HSE06@PBE predicts that the (100) surface of α-cristobalite SiO2 [P43212] (5.0 Å film) has an electron affinity of 2.29 eV. As measured, SiO2 (phase not stated) has an electron affinity of 0.9 eV.